At the transition-state theory on rev-vdW-DF2//r²SCAN+rVV10 level, the reaction [C5H5N]H* + Ru(EtCp)2 → [C5H5N]Ru(EtCp)* + EtCpH (Ru(EtCp)2 = bis(ethylcyclopentadienyl)ruthenium) at a full inhibitor layer of pyridine (bound by pyridine + H* → C5H6N*; 1.4 per nm²) on amorphous TiO2 surface with an OH density of 4.1 nm⁻² (cell footprint 1.46 nm², gas pressure set to 10 Pa) (remark: not checked against measurements; one patch of a glass that a learned potential made; the reference layer relaxed to a lower form; with estimated vibrations) shows a log10 of the rate constant of the reaction from the adsorbed state in s⁻¹ (250 °C) of -11.5. According to transition-state theory on optB88-vdW//r²SCAN+rVV10, the reaction N-H* + MoCl5 → N-MoCl4* + HCl at a full inhibitor layer of benzenethiol (bound by PhSH + NH2* → C6H5S* + NH3; 3.4 per nm²) on amorphous Si3N4 with 4.3 NH2 and 4.3 NH per nm² (1.16 nm² cell, gas at 10 Pa) (remark: not checked against measurements; its edge-sharing tetrahedra may be unusually reactive; one patch of a glass that a learned potential made; the slab has a lower form; with estimated vibrations) has a log10 of the rate constant of the reaction from the adsorbed state in s⁻¹ (400 °C) of -8.3. According to transition-state theory on rev-vdW-DF2//r²SCAN+rVV10, the reaction O-[C4H12NSi]* + Hf(NMe2)4 → O-Hf(NMe2)3* + [C4H12NSi]NMe2 (Hf(NMe2)4 = tetrakis(dimethylamido)hafnium) at a full inhibitor layer of bis(dimethylamino)dimethylsilane (bound by SiMe2(NMe2)2 + H* → SiC4H12N* + C2H7N; 0.7 per nm²) on methyl-terminated amorphous SiO2 with residual OH (2.8 Si-CH3 and 1.4 OH per nm²), a model of SiOCH (cell footprint 1.45 nm², gas pressure set to 10 Pa) (remark: not checked against measurements; one patch of a glass that a learned potential made; the slab may have a lower form; with estimated vibrations) has a log10 of the rate constant of the reaction from the adsorbed state in s⁻¹ (250 °C) of -11.0. At the transition-state theory on rev-vdW-DF2//r²SCAN+rVV10 level, the reaction [C5H4N]* + Hf(NMe2)4 → NMe2* + [C5H4N]Hf(NMe2)3* (Hf(NMe2)4 = tetrakis(dimethylamido)hafnium) at a full inhibitor layer of pyridine (bound by pyridine → C5H4N* + ½ H2; 4.5 per nm²), less one molecule per cell, on bare TiN(100) (1.78 nm² cell, gas at 10 Pa) (remark: not checked against measurements; from a constrained structure, not a true saddle; its electronic state is in doubt; with estimated vibrations) shows a log10 of the rate constant of the reaction from the adsorbed state in s⁻¹ (250 °C) of -25.0. According to transition-state theory on HSE06-D3(BJ)//r²SCAN+rVV10, the reaction MoCp2H2 → MoH(C5H5)2* + H* (MoCp2H2 = bis(cyclopentadienyl)dihydridomolybdenum) on amorphous WO3 with 4.1 × 10¹⁴ OH/cm² (model of W native oxide) (cell footprint 1.46 nm², gas pressure set to 10 Pa) (remark: r2SCAN+rVV10 missed its lab check on sticking probabilities; a higher saddle may lie on the way; an unconfirmed saddle; one patch of a glass that a learned potential made; with estimated vibrations) has a log10 of the rate constant of the reaction from the adsorbed state in s⁻¹ (250 °C) of -1.3. According to transition-state theory on optB88-vdW//r²SCAN+rVV10, the reaction SiMe3(NMe2) → SiMe3* + NMe2* (SiMe3(NMe2) = (dimethylamino)trimethylsilane) on amorphous Ta2O5 with 4.7 OH per nm² (1.27 nm² cell, gas at 10 Pa) (remark: r2SCAN+rVV10 missed its lab check on sticking probabilities; one patch of a glass that a learned potential made; the slab has a lower form; with estimated vibrations) has a log10 of the rate constant of the reaction from the adsorbed state in s⁻¹ (250 °C) of 5.7. According to transition-state theory on optB88-vdW//r²SCAN+rVV10, the reaction MoCl5 → MoCl4* + Cl* at a full inhibitor layer of HCOOH (bound by HCOOH + OH* → CHO2* + H2O; 4.5 per nm²), less one molecule per cell, on amorphous Al2O3 with 7.2 OH per nm² (1.11 nm² cell, gas at 10 Pa) (remark: not checked against measurements; from a constrained structure, not a true saddle; one patch of a glass that a learned potential made; the slab has a lower form; with estimated vibrations) has a log10 of the rate constant of the reaction from the adsorbed state in s⁻¹ (400 °C) of -3.7. At the transition-state theory on rev-vdW-DF2//r²SCAN+rVV10 level, the reaction [C5H9O2]* + Ru(EtCp)2 → EtCp* + [C5H9O2]Ru(EtCp)* (Ru(EtCp)2 = bis(ethylcyclopentadienyl)ruthenium) at a full inhibitor layer of pivalic acid (bound by tBuCOOH → C5H9O2* + ½ H2; 3.8 per nm²) on bare Ru(0001) (1.57 nm² cell, gas at 10 Pa) (remark: not checked against measurements; from a constrained structure, not a true saddle; with estimated vibrations) shows a log10 of the rate constant of the reaction from the adsorbed state in s⁻¹ (250 °C) of -39.3.